Simulation summary

Within r²SCAN, a H interstitial defect neighboring antisite P on the In sublattice in indium phosphide (q = +1, C3v) (remark: further local modes may be missing) is found to have a bond length H-P (at the defect, 64-site cell, one k-point) of 1.426 Å, a mean distance from P to 3 P neighbours (for the defect's P, 64-site cell, one k-point) of 2.275 Å and a net spin moment of 0 μB.